DFT results

r²SCAN-D4//ωB97X-D3(BJ) predicts that an intermediate of the gas-phase ligand exchange Rh(CH2CHCH2)(CO)2 + SiH2Cl2 → RhCl(CO)2 + SiH2ClCH2CHCH2 (singlet, whose only reacting bonds are the old Rh-C and the new Rh-Cl) (remark: not checked against measurements) has an enthalpy relative to the separated reactants at 298 K of 15.2 kJ mol⁻¹. PW6B95-D3(BJ)//ωB97X-D3(BJ) gives an intermediate of the gas-phase ligand exchange Al(CH3)3 + AlI3 → Al(CH3)2I + Al(CH3)I2 (singlet, with both the old and the new bonds) (remark: not checked against measurements) an enthalpy relative to the separated reactants at 298 K of -111.6 kJ mol⁻¹.